compound, symmetry, system, method, remark, result
β-cobalt(II) pyroarsenate, #12, pressure: 10 GPa, TM, -, net magnetic moment 0.55 μB/atom
Ti3Cu2Al, #123, -, GGA-PBEsol, -, lowest optical phonon at the zone centre (negative if imaginary) 111.7 cm⁻¹; resistivity from phonons at 300 K (in the basal plane) 24.48 μΩ cm; resistivity from phonons at 300 K (along c) 43.64 μΩ cm; electron-phonon coupling constant λ 0.443; electrons' mean free path at 300 K 4.176 nm
Al2InP3, #182, under biaxial strain of -2.4% in the (10-10) plane, PET-OMAD-S (machine-learned potential), -, lowest optical phonon at the zone centre (negative if imaginary) 60.32 cm⁻¹
HfZrCo2Zn, Imm2, +1.5% uniaxial strain along [010], r²SCAN, -, volume 15.5 Å³/atom
Nb5MoSn2, #115, -, GGA-PBEsol, -, bulk modulus 187 GPa
BaPdAgGa, #160, -, HSE12s, -, calculated band gap 0.00 eV
V2CrMoPt8, #69, -, GGA-PBEsol, not the ground state, energy of mixing from VMoPt4 and VCrPt4 in the Pmmm structure -3.028 meV/atom; Poisson's ratio (Hill average) 0.286; longitudinal speed of sound in a polycrystal 5.141 km/s; transverse speed of sound in a polycrystal 2.813 km/s; elastic Debye temperature 384.8 K
B4PAsSb2, #38, -, PET-OMAD-S (machine-learned potential), -, lowest optical phonon at the zone centre (negative if imaginary) 89.57 cm⁻¹; mean lattice thermal conductivity at 300 K 133.6 W/(m K); mean lattice thermal conductivity at 300 K with a single isotope of each element 152.6 W/(m K)